Simulation summary

Calculations on Ni on Al's site in AlSb (space group F-43m) with DD-RSH-CAM yield a distance from the Ni atom to its nearest neighbour, Sb (charge 0) of 2.63 Å, a displacement of the Ni atom from the lattice site (charge 0) of 0.11 Å, a distance from the Ni atom to its nearest neighbour, Sb (charge -1) of 2.65 Å and a displacement of the Ni atom from the lattice site (charge -1) of 0.10 Å.